{"compound": "clean TiN(100) surface", "system": "P atom (in Cl2P; bonded to 2 Cl, and to Ti of the surface) of reacted PCl3 (split into Cl2P (on Ti) and Cl (on Ti)), coverage 0.86 per nm²", "method": "r2SCAN ΔSCF on r2SCAN+rVV10 geometries", "remark": "not checked against measurements; other products may be lower", "XPS chemical shift of P 2p3/2 vs. P bonded to 3 Cl in PCl₃(g) (adsorbate-free surface work function added) [eV]": -6.92, "phosphorus 2p3/2 chemical shift (initial-state part, relative to phosphorus bonded to 3 Cl in PCl₃ vapour, after adding the work function of the surface without adsorbates) [eV]": -3.36, "final-state (FS) term of the P 2p3/2 CLS (ref. P bound to 3 Cl in PCl₃ gas, adsorbate-free surface WF added) [eV]": -3.56}